1. gaseous CF3OH⁻, doublet, in loosely held pieces, anion of: trifluoromethanol: ωB97X-D3(BJ) zero-point energy 0.642 eV, lowest harmonic wavenumber 41 cm-1, highest harmonic wavenumber 2805 cm-1
2. gaseous Sb(SiMe3)⁻, doublet, anion of: (trimethylsilyl)antimony: ωB97X-D3(BJ) zero-point energy 3.014 eV
3. gaseous BH2(CF3)⁻, doublet, anion of: (trifluoromethyl)borane: ωB97X-D3(BJ) zero-point energy 0.855 eV, lowest harmonic wavenumber 139 cm-1, highest harmonic wavenumber 2572 cm-1
4. gaseous Nb(NH2)5⁺, doublet, cation of: pentaamidoniobium: ωB97X-D3(BJ) zero-point energy 3.441 eV
5. gaseous Sn(NMe2)4⁻, doublet, anion of: tetrakis(dimethylamido)tin (TDMASn): ωB97X-D3(BJ) zero-point energy 8.815 eV
6. gaseous Ir(EtCp)(C2H4)2⁻, doublet, anion of: (ethylcyclopentadienyl)bis(ethylene)iridium: ωB97X-D3(BJ) (remark: the ion is at best metastable) zero-point energy 6.689 eV
7. gaseous Ru(C6H6)⁻, quartet, anion of: (benzene)ruthenium: ωB97X-D3(BJ) zero-point energy 2.746 eV
8. gaseous SiH2(NCMe), name: (acetonitrile)dihydridosilicon: ωB97X-D3(BJ) zero-point energy 1.701 eV
9. gaseous HfO2, name: hafnium dioxide: ωB97X-D3(BJ) zero-point energy 0.130 eV
10. gaseous InH2Et⁻, doublet, anion of: ethyldihydridoindium: ωB97X-D3(BJ) zero-point energy 2.014 eV
11. gaseous NMe2Pr, name: N,N-dimethylpropylamine: ωB97X-D3(BJ) zero-point energy 4.863 eV
12. gaseous Si(CH2tBu)F3, name: trifluoro(neopentyl)silane: ωB97X-D3(BJ) zero-point energy 4.375 eV
13. gaseous SiFCl⁺, doublet, cation of: chlorofluorosilylene: ωB97X-D3(BJ) zero-point energy 0.118 eV
14. gaseous SnCl(NH2)3, name: triamidochlorotin: ωB97X-D3(BJ) zero-point energy 2.121 eV
15. gaseous IrF3Cl, name: chlorotrifluoroiridium: ωB97X-D3(BJ) zero-point energy 0.219 eV, lowest harmonic wavenumber 90 cm-1, highest harmonic wavenumber 719 cm-1
16. gaseous MgCl(NHtBu)⁻, doublet, anion of: (tert-butylamido)chloromagnesium: ωB97X-D3(BJ) zero-point energy 3.760 eV